Simulation summary

1. Co(CO)$_{2}$(NO) + CH$_{4}$ → CoH(CH$_{3}$)(CO)$_{2}$(NO) (gas phase, oxidative addition): transition-state theory with Eckart tunneling on ωB97M-V//ωB97X-D3(BJ) (remark: this method missed its lab check on rates; spin-contaminated; may be far slower at low pressure) log₁₀[k$_{∞}$(100 °C)/(cm³ molec⁻¹ s⁻¹)] -31.8, log₁₀[k$_{∞}$(200 °C)/(cm³ molec⁻¹ s⁻¹)] -27.9, log₁₀[k$_{∞}$(300 °C)/(cm³ molec⁻¹ s⁻¹)] -25.3, log₁₀[k$_{∞}$(400 °C)/(cm³ molec⁻¹ s⁻¹)] -23.4
2. ligand-exchange pathway from TiBr$_{4}$ + SiH$_{2}$I$_{2}$ to TiBr$_{3}$I + SiH$_{2}$BrI in the gas phase: transition-state theory with Eckart tunneling on r²SCAN-D4//ωB97X-D3(BJ) (remark: not checked against measurements) log₁₀[k$_{∞}$(100 °C)/(cm³ molec⁻¹ s⁻¹)] -29.7, log₁₀[k$_{∞}$(200 °C)/(cm³ molec⁻¹ s⁻¹)] -26.6, log₁₀[k$_{∞}$(300 °C)/(cm³ molec⁻¹ s⁻¹)] -24.5, log₁₀[k$_{∞}$(400 °C)/(cm³ molec⁻¹ s⁻¹)] -23.1
3. ligand-exchange pathway from MoOF$_{4}$ + SiH$_{2}$Cl$_{2}$ to MoOClF$_{3}$ + SiH$_{2}$ClF in the gas phase: transition-state theory with Eckart tunneling on PBE0-D3(BJ)//ωB97X-D3(BJ) (remark: not checked against measurements) log₁₀[k$_{∞}$(100 °C)/(cm³ molec⁻¹ s⁻¹)] -22.5, log₁₀[k$_{∞}$(200 °C)/(cm³ molec⁻¹ s⁻¹)] -20.8, log₁₀[k$_{∞}$(300 °C)/(cm³ molec⁻¹ s⁻¹)] -19.6, log₁₀[k$_{∞}$(400 °C)/(cm³ molec⁻¹ s⁻¹)] -18.8
4. the gas-phase abstraction Ru(EtCp)2 + CH3 → Ru(cyclo[C(CHCH3)CHCHCHCH])(EtCp) + CH4: transition-state theory with Eckart tunneling on ωB97M-V//ωB97X-D3(BJ) (remark: not checked against measurements) log₁₀[k$_{∞}$(100 °C)/(cm³ molec⁻¹ s⁻¹)] -18.4, log₁₀[k$_{∞}$(200 °C)/(cm³ molec⁻¹ s⁻¹)] -17.4, log₁₀[k$_{∞}$(300 °C)/(cm³ molec⁻¹ s⁻¹)] -16.6, log₁₀[k$_{∞}$(400 °C)/(cm³ molec⁻¹ s⁻¹)] -16.0
5. gas-phase abstraction Ir(EtCp)(chd) + CH3 → Ir(cyclo[C(CHCH3)CHCHCHCH])(chd) + CH4, chd: 1,3-cyclohexadiene: transition-state theory with Eckart tunneling on ωB97M-V//ωB97X-D3(BJ) (remark: not checked against measurements) log₁₀[k$_{∞}$(100 °C)/(cm³ molec⁻¹ s⁻¹)] -18.2, log₁₀[k$_{∞}$(200 °C)/(cm³ molec⁻¹ s⁻¹)] -17.3, log₁₀[k$_{∞}$(300 °C)/(cm³ molec⁻¹ s⁻¹)] -16.6, log₁₀[k$_{∞}$(400 °C)/(cm³ molec⁻¹ s⁻¹)] -16.1
6. the gas-phase reaction H2O + SiH(NH2)3 → H2 + Si(OH)(NH2)3, second reactant: a molecular model of a hydride on nitride; surface modeled: silicon nitride: transition-state theory with Eckart tunneling on PW6B95-D3(BJ)//ωB97X-D3(BJ) (remark: not checked against measurements) log₁₀[k$_{∞}$(100 °C)/(cm³ molec⁻¹ s⁻¹)] -30.9, log₁₀[k$_{∞}$(200 °C)/(cm³ molec⁻¹ s⁻¹)] -27.3, log₁₀[k$_{∞}$(300 °C)/(cm³ molec⁻¹ s⁻¹)] -25.0, log₁₀[k$_{∞}$(400 °C)/(cm³ molec⁻¹ s⁻¹)] -23.3
7. the gas-phase abstraction Ru(EtCp)(dmpd) + H → Ru(CH3C(CH2)CHC(CH2)CH2)(EtCp) + H2, dmpd: 2,4-dimethylpentadienyl: transition-state theory with Eckart tunneling on r²SCAN-D4//ωB97X-D3(BJ) (remark: not checked against measurements) log₁₀[k$_{∞}$(100 °C)/(cm³ molec⁻¹ s⁻¹)] -10.5, log₁₀[k$_{∞}$(200 °C)/(cm³ molec⁻¹ s⁻¹)] -10.5, log₁₀[k$_{∞}$(300 °C)/(cm³ molec⁻¹ s⁻¹)] -10.5, log₁₀[k$_{∞}$(400 °C)/(cm³ molec⁻¹ s⁻¹)] -10.5
8. gas-phase oxidative addition Ir(C2H4)(acac) + H2O → IrH(C2H4)(acac)(OH), acac: acetylacetonate: transition-state theory with Eckart tunneling on PBE0-D3(BJ)//ωB97X-D3(BJ) (remark: the same calculation in ωB97M-V missed its lab check on rates; overstated, as the saddle lies below the reactants; may be far slower at low pressure) log₁₀[k$_{∞}$(100 °C)/(cm³ molec⁻¹ s⁻¹)] -9.3, log₁₀[k$_{∞}$(200 °C)/(cm³ molec⁻¹ s⁻¹)] -9.4, log₁₀[k$_{∞}$(300 °C)/(cm³ molec⁻¹ s⁻¹)] -9.8, log₁₀[k$_{∞}$(400 °C)/(cm³ molec⁻¹ s⁻¹)] -10.2
9. gas-phase reaction Ru(C2H5)Cp(CO)2 + SiF(OSiH3)3 → RuCpF(CO)2 + Si(OSiH3)3(CH2CH3), second reactant: a molecular model of a fluoride; surface modeled: silica: transition-state theory with Eckart tunneling on ωB97M-V//ωB97X-D3(BJ) (remark: not checked against measurements; part of the path wasn't followed, so the barrier may be higher) log₁₀[k$_{∞}$(100 °C)/(cm³ molec⁻¹ s⁻¹)] -43.3, log₁₀[k$_{∞}$(200 °C)/(cm³ molec⁻¹ s⁻¹)] -37.7, log₁₀[k$_{∞}$(300 °C)/(cm³ molec⁻¹ s⁻¹)] -34.0, log₁₀[k$_{∞}$(400 °C)/(cm³ molec⁻¹ s⁻¹)] -31.4
10. the gas-phase reaction HfCp2Cl2 + Si(NH2)3 → HfCp2Cl + SiCl(NH2)3, second reactant: a molecular model of a K centre, which is a threefold Si with an unpaired electron; surface modeled: silicon nitride: transition-state theory with Eckart tunneling on ωB97M-V//ωB97X-D3(BJ) (remark: not checked against measurements; a far lower saddle may exist; another path may be far faster; strong spin-orbit coupling is left out) log₁₀[k$_{∞}$(100 °C)/(cm³ molec⁻¹ s⁻¹)] -18.2, log₁₀[k$_{∞}$(200 °C)/(cm³ molec⁻¹ s⁻¹)] -17.7, log₁₀[k$_{∞}$(300 °C)/(cm³ molec⁻¹ s⁻¹)] -17.4, log₁₀[k$_{∞}$(400 °C)/(cm³ molec⁻¹ s⁻¹)] -17.1
11. gas-phase reaction MoO2Br2 + SiH(OSiH3)3 → MoH(O)2Br + SiBr(OSiH3)3, second reactant: a molecular model of a hydride; surface modeled: silica: transition-state theory with Eckart tunneling on PW6B95-D3(BJ)//ωB97X-D3(BJ) (remark: not checked against measurements) log₁₀[k$_{∞}$(100 °C)/(cm³ molec⁻¹ s⁻¹)] -29.2, log₁₀[k$_{∞}$(200 °C)/(cm³ molec⁻¹ s⁻¹)] -26.4, log₁₀[k$_{∞}$(300 °C)/(cm³ molec⁻¹ s⁻¹)] -24.6, log₁₀[k$_{∞}$(400 °C)/(cm³ molec⁻¹ s⁻¹)] -23.3
12. gas-phase protolysis Si(CH3)3(N(CH3)2) + HCl → SiCl(CH3)3 + HN(CH3)2: transition-state theory with Eckart tunneling on ωB97M-V//ωB97X-D3(BJ) (remark: this method missed its lab check on rates; overstated, as the saddle lies below the reactants) log₁₀[k$_{∞}$(100 °C)/(cm³ molec⁻¹ s⁻¹)] -16.4, log₁₀[k$_{∞}$(200 °C)/(cm³ molec⁻¹ s⁻¹)] -15.9, log₁₀[k$_{∞}$(300 °C)/(cm³ molec⁻¹ s⁻¹)] -15.6, log₁₀[k$_{∞}$(400 °C)/(cm³ molec⁻¹ s⁻¹)] -15.4
13. vapor-phase CH$_{3}$OH addition to MoOCl$_{3}$ producing Mo(CH$_{3}$O)(OH)Cl$_{3}$: transition-state theory with Eckart tunneling on ωB97M-V//ωB97X-D3(BJ) (remark: not checked against measurements; may be far slower at low pressure) log₁₀[k$_{∞}$(100 °C)/(cm³ molec⁻¹ s⁻¹)] -24.0, log₁₀[k$_{∞}$(200 °C)/(cm³ molec⁻¹ s⁻¹)] -22.3, log₁₀[k$_{∞}$(300 °C)/(cm³ molec⁻¹ s⁻¹)] -21.0, log₁₀[k$_{∞}$(400 °C)/(cm³ molec⁻¹ s⁻¹)] -20.1
14. vapor-phase BH$_{3}$ addition to MoO$_{2}$I$_{2}$ producing MoH(O)(BH$_{2}$O)I$_{2}$: transition-state theory with Eckart tunneling on ωB97M-V//ωB97X-D3(BJ) (remark: not checked against measurements; in ωB97M-V at 300 °C it's limited by collisions, so only an upper bound; one step's saddle wasn't found in DFT; overstated, as the saddle lies below the reactants; may be far slower at low pressure) log₁₀[k$_{∞}$(100 °C)/(cm³ molec⁻¹ s⁻¹)] -9.2, log₁₀[k$_{∞}$(200 °C)/(cm³ molec⁻¹ s⁻¹)] -9.2, log₁₀[k$_{∞}$(300 °C)/(cm³ molec⁻¹ s⁻¹)] -9.1, log₁₀[k$_{∞}$(400 °C)/(cm³ molec⁻¹ s⁻¹)] -9.1
15. gas-phase reaction Si(OCH3)3(CH2CH2CH3) + HOSiH2OSiH2OH → Si(OCH3)2(CH2CH2CH3)(OSiH2OSiH2OH) + CH3OH, second reactant: a molecular model of a pair of neighbouring silanols; surface modeled: silica: transition-state theory with Eckart tunneling on ωB97M-V//ωB97X-D3(BJ) (remark: not checked against measurements; a proton relay through the neighboring OH wasn't searched, and can be far lower) log₁₀[k$_{∞}$(100 °C)/(cm³ molec⁻¹ s⁻¹)] -25.4, log₁₀[k$_{∞}$(200 °C)/(cm³ molec⁻¹ s⁻¹)] -23.7, log₁₀[k$_{∞}$(300 °C)/(cm³ molec⁻¹ s⁻¹)] -22.6, log₁₀[k$_{∞}$(400 °C)/(cm³ molec⁻¹ s⁻¹)] -21.8
16. gas-phase reaction CH3C(O)OH + Si(CH3)(OSiH3)3 → CH4 + Si(OSiH3)3(OC(O)(CH3)), second reactant: a molecular model of a methyl; surface modeled: a low-k organosilicate: transition-state theory with Eckart tunneling on ωB97M-V//ωB97X-D3(BJ) (remark: not checked against measurements) log₁₀[k$_{∞}$(100 °C)/(cm³ molec⁻¹ s⁻¹)] -36.6, log₁₀[k$_{∞}$(200 °C)/(cm³ molec⁻¹ s⁻¹)] -32.4, log₁₀[k$_{∞}$(300 °C)/(cm³ molec⁻¹ s⁻¹)] -29.6, log₁₀[k$_{∞}$(400 °C)/(cm³ molec⁻¹ s⁻¹)] -27.5
17. protonolysis reaction NbI$_{5}$(g) + HCOOH(g) → Nb(HCOO)I$_{4}$(g) + HI(g): transition-state theory with Eckart tunneling on ωB97M-V//ωB97X-D3(BJ) (remark: this method missed its lab check on rates; overstated, as the saddle lies below the reactants; another path may be far faster) log₁₀[k$_{∞}$(100 °C)/(cm³ molec⁻¹ s⁻¹)] -13.1, log₁₀[k$_{∞}$(200 °C)/(cm³ molec⁻¹ s⁻¹)] -13.4, log₁₀[k$_{∞}$(300 °C)/(cm³ molec⁻¹ s⁻¹)] -13.5, log₁₀[k$_{∞}$(400 °C)/(cm³ molec⁻¹ s⁻¹)] -13.5
18. gas-phase reaction CH3CH2SH + Si(OH)3(Si(OH)3) → SiH(OH)3 + Si(OH)3(SCH2CH3), second reactant: a molecular model of an oxygen vacancy, which is an Si-Si bond; surface modeled: silica: transition-state theory with Eckart tunneling on ωB97M-V//ωB97X-D3(BJ) (remark: not checked against measurements) log₁₀[k$_{∞}$(100 °C)/(cm³ molec⁻¹ s⁻¹)] -39.0, log₁₀[k$_{∞}$(200 °C)/(cm³ molec⁻¹ s⁻¹)] -34.2, log₁₀[k$_{∞}$(300 °C)/(cm³ molec⁻¹ s⁻¹)] -31.0, log₁₀[k$_{∞}$(400 °C)/(cm³ molec⁻¹ s⁻¹)] -28.7
19. gas-phase reaction C6H5NH2 + Si(NH2)4 → NH3 + Si(NH2)3(NHC6H5), second reactant: a molecular model of an amino group; surface modeled: silicon nitride: transition-state theory with Eckart tunneling on r²SCAN-D4//ωB97X-D3(BJ) (remark: not checked against measurements) log₁₀[k$_{∞}$(100 °C)/(cm³ molec⁻¹ s⁻¹)] -29.3, log₁₀[k$_{∞}$(200 °C)/(cm³ molec⁻¹ s⁻¹)] -26.5, log₁₀[k$_{∞}$(300 °C)/(cm³ molec⁻¹ s⁻¹)] -24.5, log₁₀[k$_{∞}$(400 °C)/(cm³ molec⁻¹ s⁻¹)] -23.2
20. Co(CH$_{2}$CHCH$_{2}$)(CO)$_{2}$ + SiH$_{4}$ → CoH(CH$_{2}$CHCH$_{2}$)(SiH$_{3}$)(CO)$_{2}$ (gas phase, oxidative addition): transition-state theory with Eckart tunneling on PW6B95-D3(BJ)//ωB97X-D3(BJ) (remark: the same calculation in ωB97M-V missed its lab check on rates; part of the path wasn't followed, so the barrier may be higher; overstated, as the saddle lies below the reactants; may be far slower at low pressure) log₁₀[k$_{∞}$(100 °C)/(cm³ molec⁻¹ s⁻¹)] -14.5, log₁₀[k$_{∞}$(200 °C)/(cm³ molec⁻¹ s⁻¹)] -14.3, log₁₀[k$_{∞}$(300 °C)/(cm³ molec⁻¹ s⁻¹)] -14.2, log₁₀[k$_{∞}$(400 °C)/(cm³ molec⁻¹ s⁻¹)] -14.0
21. ligand-exchange pathway from SiCl(CH$_{3}$)$_{3}$ + SiH$_{2}$Cl$_{2}$ to SiCl$_{2}$(CH$_{3}$)$_{2}$ + SiH$_{2}$ClCH$_{3}$ in the gas phase: transition-state theory with Eckart tunneling on PBE0-D3(BJ)//ωB97X-D3(BJ) (remark: not checked against measurements) log₁₀[k$_{∞}$(100 °C)/(cm³ molec⁻¹ s⁻¹)] -46.7, log₁₀[k$_{∞}$(200 °C)/(cm³ molec⁻¹ s⁻¹)] -40.2, log₁₀[k$_{∞}$(300 °C)/(cm³ molec⁻¹ s⁻¹)] -35.9, log₁₀[k$_{∞}$(400 °C)/(cm³ molec⁻¹ s⁻¹)] -32.8
22. the gas-phase insertion MoH2Cp2 + SiCl2 → MoH(SiHCl2)Cp2: transition-state theory with Eckart tunneling on PW6B95-D3(BJ)//ωB97X-D3(BJ) (remark: the same calculation in ωB97M-V missed its lab check on rates; part of the path wasn't followed, so the barrier may be higher; may be far slower at low pressure) log₁₀[k$_{∞}$(100 °C)/(cm³ molec⁻¹ s⁻¹)] -16.1, log₁₀[k$_{∞}$(200 °C)/(cm³ molec⁻¹ s⁻¹)] -15.8, log₁₀[k$_{∞}$(300 °C)/(cm³ molec⁻¹ s⁻¹)] -15.6, log₁₀[k$_{∞}$(400 °C)/(cm³ molec⁻¹ s⁻¹)] -15.5
23. gas-phase reaction HfCpCl3 + cyclo[OSiH2OSiH2OSiH2] → Hf(OSiH2OSiH2OSiH2Cl)CpCl2, second reactant: a molecular model of a siloxane ring of three Si; surface modeled: silica: transition-state theory with Eckart tunneling on PBE0-D3(BJ)//ωB97X-D3(BJ) (remark: not checked against measurements) log₁₀[k$_{∞}$(100 °C)/(cm³ molec⁻¹ s⁻¹)] -23.9, log₁₀[k$_{∞}$(200 °C)/(cm³ molec⁻¹ s⁻¹)] -22.3, log₁₀[k$_{∞}$(300 °C)/(cm³ molec⁻¹ s⁻¹)] -21.2, log₁₀[k$_{∞}$(400 °C)/(cm³ molec⁻¹ s⁻¹)] -20.4
24. gas-phase reaction SiCl3(CH2CH2CH3) + SiH3OSiOSiH3 → SiCl(OSiH3)2(SiCl2(CH2CH2CH3)), second reactant: a molecular model of a twofold Si, which is a silylene; surface modeled: silica: transition-state theory with Eckart tunneling on ωB97M-V//ωB97X-D3(BJ) (remark: not checked against measurements) log₁₀[k$_{∞}$(100 °C)/(cm³ molec⁻¹ s⁻¹)] -23.8, log₁₀[k$_{∞}$(200 °C)/(cm³ molec⁻¹ s⁻¹)] -22.1, log₁₀[k$_{∞}$(300 °C)/(cm³ molec⁻¹ s⁻¹)] -21.0, log₁₀[k$_{∞}$(400 °C)/(cm³ molec⁻¹ s⁻¹)] -20.2